Compound; System; Theory; Remark; Result
adsorbed CH₃N(CH₂)CH₃ on the Ni-terminated (100) surface of δ-Ni₂Si (axis convention b < a < c); -; RPBE//rev-vdW-DF2; the same calculation in rev-vdW-DF2 missed its lab check; formation energy E_f with respect to gaseous CH₄, NH₃ and H₂ 3.37 eV
adsorbed SiHCl₂ on the Si-terminated (011) facet of IrSi (axes chosen so that b < a < c); -; r2SCAN+rVV10//rev-vdW-DF2; "the same calculation in rev-vdW-DF2 missed its lab check; some starts fell apart, so it may be short-lived"; formation energy E_f with respect to gaseous HCl, SiH₄ and H₂ -3.62 eV
adsorbed CH₂CC on Al-terminated Al₃Ta(110); -; optB88-vdW//rev-vdW-DF2; the same calculation in rev-vdW-DF2 missed its lab check; ΔE_form (ref. CH₄(g) and H₂(g)) 4.15 eV
CH₂C(O)CHC(CH)O/Mo(321) adsorption system; -; optB88-vdW//rev-vdW-DF2; the same calculation in rev-vdW-DF2 missed its lab check; formation energy E_f with respect to gaseous CH₄, H₂O and H₂ 2.49 eV
intact N₂ molecule in the interstitial space of amorphous In–Ga–Zn oxide (In/Ga/Zn = 10/1/1); void-adjacent site where it sits as molecular N₂ in charge state 0, one N bonded to Zn at 2.26 Å and the other to no metal, EF at the CBM, relative to N₂ gas; HSE06 (relaxed in HSE06); "a learned potential made the glass; not checked against measurements; without dispersion; one site in one model"; formation energy in charge state 0 0.76 eV
CH₃CNC/Ru(0001) adsorption system; -; optB88-vdW//rev-vdW-DF2; the same calculation in rev-vdW-DF2 missed its lab check; formation energy E_f with respect to gaseous CH₄, NH₃ and H₂ 3.44 eV
SiH3 adsorbed on Si-terminated NiSi2(111) precovered with 3.3 acac per nm²; 1.54 nm² cell, acac: acetylacetonate; rev-vdW-DF2; this method missed its lab check on clean surfaces; ΔE_form (ref. SiH₄(g) and H₂(g)) -0.47 eV
CH3N(CH3)CH2CH2NCH3 adsorbed on Si-terminated CoSi2(111); -; RPBE//rev-vdW-DF2; the same calculation in rev-vdW-DF2 missed its lab check; formation energy E_f with respect to gaseous CH₄, NH₃ and H₂ 6.15 eV
Nb(CH3NCH2)(N(CH3)2) adsorbed on Si-terminated NbSi2(10-12); -; optB88-vdW//rev-vdW-DF2; the same calculation in rev-vdW-DF2 missed its lab check; ΔEf [Nb(s), CH₄(g), NH₃(g), H₂(g) reference] 1.69 eV
Cl on O's site in amorphous In-Ga-Zn oxide (In:Ga:Zn = 3:1:1); at an O site originally bonded to Zn at 2.00 Å, Zn at 2.06 Å, In at 2.12 Å, In at 2.21 Å, Fermi level at the conduction band minimum, against ½Cl2 and ½O2; HISS; "a learned potential made the glass; not checked against measurements; one site in one model"; formation energy in charge state +1 1.84 eV
O_i defect in amorphous In-Ga oxide, cation ratio In:Ga = 2:1; at a site where it rests at charge 0 as a peroxide ion, with O bonded to Ga at 2.14 Å, In at 2.24 Å, In at 2.44 Å, and O bonded to Ga at 2.05 Å, In at 2.23 Å, In at 2.40 Å, In at 2.63 Å, Fermi level at the conduction band minimum, against ½O2; HSE06 (relaxed in HSE06); "a learned potential made the glass; not checked against measurements, and a related check on crystals missed; one site in one model"; "formation energy in charge state 0 1.28 eV; formation energy in charge state -1 0.32 eV; formation energy in charge state -2 -1.22 eV"
CHC adsorbed on Si-terminated hexagonal MoSi2(10-11); -; r2SCAN+rVV10//rev-vdW-DF2; the same calculation in rev-vdW-DF2 missed its lab check; ΔE_form (ref. CH₄(g) and H₂(g)) 2.52 eV